Calculations on SrGe2O5 in P-1 with DFT (PBEsol) (remark: doubtful) yield a mh* (harmonic average over directions) of 2.692 m₀.